Crystal; Space group; Case; Functional; Remark; Result; observed
Zr2SnBaO6; Pmm2; -; DFT (PBEsol); doubtful; reciprocal of the direction-averaged inverse hole effective mass 2.234 mₑ; -
sodium tellurite (Na2TeO3); Pma2; +0.75% [100] uniaxial strain; DFT (PBEsol); -; "reciprocal of the direction-averaged inverse hole effective mass 1.789 mₑ; strain-induced change in total energy 0.255 meV per atom; uniaxial stress (+ tensile, − compressive) 0.644 GPa"; -
PZT 50/50 (Pb2ZrTiO6); Pmm2; -1.5% equibiaxial strain in (001); rev-vdW-DF2; doubtful; reciprocal of the direction-averaged inverse hole effective mass 0.516 mₑ; -
rutile titanium dioxide; -; -; r2SCAN meta-GGA; -; reciprocal of the direction-averaged inverse hole effective mass 2.484 mₑ; TiO2 (anatase, I41/amd): hole mass = 0.8 m_e